Computed values

Calculations on the reaction Ir(MeCp)(chd)* → Ir(cyclo[CH2CHCHCHCHCH])(MeCp)* + H* on Ir(111) (chd: 1,3-cyclohexadiene) with RPBE//rev-vdW-DF2 (remark: this method puts whole depositions too far uphill) yield a surface reaction energy ΔE, each adsorbate in its own cell of -1.20 eV. With r²SCAN+rVV10, we obtain for the reaction O-H* + GaCl3 → O-GaCl2* + HCl on amorphous SiO2 with 4.1 OH per nm² (1.45 nm² cell) (remark: not checked against measurements; one patch of a glass that a learned potential made; the reference surface relaxed to a lower form; the slab has a lower form) a ΔE_rxn (separated reactants → adsorbed products) of -0.59 eV, an overall reaction energy, separated reactants to separated products of -0.20 eV and a by-product desorption energy of 0.40 eV. With rev-vdW-DF2//r²SCAN+rVV10, we obtain for the reaction SiH2* → SiH* + H* (decomposition of an adsorbed fragment; the group's H moves to a surface Si atom that is two bonds from its site) bridging the two atoms of one dimer (Si and Si) on otherwise clean silicon (001) surface with 2×1 periodicity and a single germanium atom immediately below the reaction site (2.36 nm² cell) (remark: not checked against measurements; the path was followed in a higher electronic state) a reaction energy ΔE of 0.16 eV. Calculations on the reaction Ru(EtCp)2 → Ru(EtCp)* + EtCp* (Ru(EtCp)2 = bis(ethylcyclopentadienyl)ruthenium) at a full inhibitor layer of acetic acid (bound by AcOH → C2H3O* + O* + ½ H2; 3.9 per nm²) on bare Mo(110) (1.54 nm² cell) with optB88-vdW//r²SCAN+rVV10 (remark: not checked against measurements; a product has no bond to the surface, and might desorb; its electronic state is in doubt) yield a ΔE_rxn (separated reactants → adsorbed products) of 0.06 eV. Calculations on the reaction SiH3CH3* → SiH2CH3* + H* on Si-terminated HfSi(210) (axes b < c < a) with optB88-vdW//rev-vdW-DF2 (remark: not checked against measurements) yield a surface reaction energy ΔE, each adsorbate in its own cell of -0.04 eV. Calculations on the splitting of an adsorbed H₂ molecule into 2 H adatoms on H-precovered Ru(0001), initial H coverage 13.8 nm⁻² (1.02 nm² cell) with optB88-vdW//rev-vdW-DF2 (remark: not checked against measurements) yield a surface reaction energy ΔE, each adsorbate in its own cell of -0.74 eV. With r²SCAN+rVV10//rev-vdW-DF2, we obtain for the reaction MoO(NH3)* → MoO(NH2)* + H* on Mo/N-terminated β-Mo2N(001) (remark: this method puts whole depositions too far uphill) a surface reaction energy ΔE, each adsorbate in its own cell of -1.32 eV. With r²SCAN+rVV10, we obtain for the reaction BH2* → BH* + H* (decomposition of an adsorbed fragment; the group's H moves to a surface Ge atom that is two bonds from its site, and its B atom bonds to a surface Sn atom that is bonded to its site) at the two atoms of one dimer (Ge-BH2 and Sn-H) on clean Ge(001)-(2×1) apart from the reaction site (2.56 nm² cell) (remark: not checked against measurements; the surface rearranged as it relaxed) a reaction energy ΔE of 0.88 eV and a reaction energy to the product, at the best site found of -0.02 eV. With RPBE//rev-vdW-DF2, we obtain for the reaction (MeCp)* → cyclo[C(CH2)CHCHCHCH]* + H* on Rh(211) (remark: not checked against measurements) a surface reaction energy ΔE, each adsorbate in its own cell of 0.00 eV. Calculations on the reaction MoOCl4 → MoOCl3* + Cl* on pristine Ta(110) (1.23 nm² cell) with r²SCAN+rVV10 (remark: not checked against measurements; other bonds change too) yield a ΔE, separated reactants → adsorbed products, annealed surface of -10.10 eV. With optB88-vdW//rev-vdW-DF2, we obtain for the reaction Al(MeCp)(CH3)2* → Al(MeCp)(CH3)* + CH3* on Al/Sc-terminated Al3Sc(111) (remark: this method puts whole depositions too far uphill) a surface reaction energy ΔE, each adsorbate in its own cell of 0.03 eV. Calculations on the reaction TiCp(NH)Cl* → TiCpCl* + NH* on N/Ti-terminated TiN(100) with rev-vdW-DF2 (remark: this method puts whole depositions too far uphill) yield a surface reaction energy ΔE, each adsorbate in its own cell of 1.87 eV. With HSE06-D3(BJ)//r²SCAN+rVV10, we obtain for the reaction O-GaMe2* + H2O → O-GaMe(OH)* + CH4 (co-reactant's ligand exchange; following O-H* + GaMe3 → O-GaMe2* + CH4; the grafted Ga is bonded to two O of the surface) on amorphous InGaZnO₄ with an areal OH density of 6.9 groups/nm² (1.16 nm² cell) (remark: not checked against measurements; one patch of a glass that a learned potential made; other bonds change too) a reaction energy ΔE, separated reactants → separated products of -0.72 eV, an energy change from separated reactants to products still adsorbed on the surface of -0.97 eV and a product desorption energy of 0.24 eV. With optB88-vdW//rev-vdW-DF2, we obtain for the formation of Al(N(CH₃)₃)* and H* from AlH(N(CH₃)₃)* on the (0001) face of cobalt (remark: this method puts whole depositions too far uphill) a surface reaction energy ΔE, each adsorbate in its own cell of -0.17 eV. With r²SCAN+rVV10//rev-vdW-DF2, we obtain for I transfer from Al(Me-amd)I* to the Al/Ir-terminated IrAl(110) surface to give Al(Me-amd)* and I* (Me-amd: N,N'-dimethylacetamidinate) (remark: this method puts whole depositions too far uphill) a surface reaction energy ΔE, each adsorbate in its own cell of -0.39 eV. Calculations on the etch step (*Si)2(*SiF)Si• + F2(g) → (*Si)2(*SiF)SiF + F(g) (the dangling bond taking F from F2) on Si(100)-(2×1), with one F on each dimer atom (1.18 nm² cell) with RPBE//r²SCAN+rVV10 (remark: not checked against measurements; other bonds change too) yield an overall reaction energy, separated reactants to separated products of -3.53 eV. With r²SCAN on r²SCAN+rVV10 geometries, we obtain for the reaction B-N + NH3 → B-NH2 + H-N of one molecule with one B-N bond in trigonally bonded (sp²) a-BN (at one 1.47 Å bond picked as typical, with the attacked B bonded to 3 N, and the leaving N to 3 B at angles of 110° and 122° to the bond) (remark: the same calculation in r2SCAN+rVV10 missed its lab check on reaction energies; the glass is a bond-switching model; other bonds change too; the attacked bond doesn't fully break) a product-state energy with the free molecule plus empty glass as the zero of energy (negative = more stable) of 0.84 eV. Calculations on the reaction N-AlMe2* + NH3 + NH3 → N-AlMe(NH2)* + CH4 + NH3 (co-reactant's ligand exchange; following N-H* + AlMe3 → N-AlMe2* + CH4; the grafted Al is bonded to one N and two NH2 of the surface) on β-Si₃N₄ (0001) surface with NH₂ and NH densities of 6.0 and 6.0 nm⁻², respectively (1.50 nm² cell) with rev-vdW-DF2//r²SCAN+rVV10 (remark: not checked against measurements; other bonds change too) yield a reaction energy ΔE, separated reactants → separated products of -0.60 eV, an energy change from separated reactants to products still adsorbed on the surface of -1.08 eV and a desorption energy E_des of both volatile products of 0.48 eV. Calculations on the reaction MoOCl4 → MoOCl3* + Cl* (with one of the surface's O pulled off it and onto the Mo) on a-Ta₂O₅ slab with 4.7 surface OH per nm² (1.27 nm² cell) with rev-vdW-DF2//r²SCAN+rVV10 (remark: not checked against measurements; one patch of a glass that a learned potential made; other bonds change too; the slab has a lower form) yield a ΔE_rxn (separated reactants → adsorbed products) of -1.58 eV. With RPBE//rev-vdW-DF2, we obtain for the reaction cyclo[C(CH2CH3)CH2CH2CHCH]* → EtCpH* + H* on Ni/Si-terminated NiSi(010) (axes b < a < c) (EtCpH: 1-ethylcyclopentadiene) (remark: not checked against measurements) a surface reaction energy ΔE, each adsorbate in its own cell of -0.41 eV. Calculations on cleavage of hydrogen from surface-bound W(OH), with WO and H both staying adsorbed, on tetragonal WSi₂(112) terminated by silicon with optB88-vdW//rev-vdW-DF2 (remark: this method puts whole depositions too far uphill) yield a surface reaction energy ΔE, each adsorbate in its own cell of -0.50 eV. Calculations on the reaction Si-F + H2 → Si-H + HF of one molecule with one Si-F bond in FSG dielectric (SiOF) with [F] = 7 at.% (Si₃₆F₈O₆₈) (at one 1.59 Å bond picked for a low transition state, with the attacked Si bonded to F at 1.59, O at 1.61, O at 1.61 and O at 1.61 Å, and the leaving F to 1 Si) with PBE0-D3(BJ) on r²SCAN+rVV10 geometries (remark: the same calculation in r2SCAN+rVV10 missed its lab check on reaction energies; the glass is a bond-switching model) yield a reaction energy ΔE (from the isolated molecule and bare glass, byproduct released as gas, negative if favorable) of 1.28 eV. With rev-vdW-DF2, we obtain for loss of one H atom from adsorbed CH₃NCCH₂ to the surface, forming CH₂CNCH₂* and H*, on Al-terminated RuAl(100) (remark: not checked against measurements) a surface reaction energy ΔE, each adsorbate in its own cell of 0.21 eV. Calculations on the reaction Al(CH3)(Cp)* → Al(Cp)* + CH3* on Al/Co-terminated CoAl(110) with rev-vdW-DF2 (remark: this method puts whole depositions too far uphill) yield a surface reaction energy ΔE, each adsorbate in its own cell of 0.29 eV.